crystal; case; method; remark; average Mg nearest-neighbor distance [Å]; displacement of the Mg atom from its ideal lattice site [Å]; mean NN distance dNN of the replaced atom (undoped host) [Å]
BAs (F-43m) with Mg on 6.25% of the B sites (2.3×10²¹ cm⁻³); periodic array of neutral dopants, at the undoped r2SCAN lattice, site symmetry -43m; r2SCAN; not checked against measurements; 2.352; 0.00; 2.072
InAlP2 (P-4m2) with Mg on 6.25% of the In sites (6.8×10²⁰ cm⁻³); ordered alloy, periodic array of neutral dopants, at the undoped r2SCAN lattice, site symmetry -42m; r2SCAN; not checked against measurements; 2.512; 0.00; 2.538